Calculated properties

* amorphous InGaZnO4, O atom (neighbours Ga at 1.84 Å (which has 4 O), In at 2.06 Å (4 O), In at 2.22 Å (6 O); 2.46 Å from the defect) at an O vacancy (charge +2; the missing O was bonded to 2 In and 1 Ga; nearest metals Ga at 2.1 Å, In at 2.5 Å, In at 2.5 Å, Ga at 2.6 Å and Ga at 3.3 Å): DFT-r2SCAN (remark: not checked against measurements; a learned potential made the glass; without the cell's charged background, about 0.2 eV higher per unit of positive charge; with the core hole its sign may differ) O 1s binding energy shift without final-state effects, relative to the O average in the defect-free film 0.33 eV, initial-state contribution to the O 1s binding energy shift, referenced to the same atom with no defect present 0.60 eV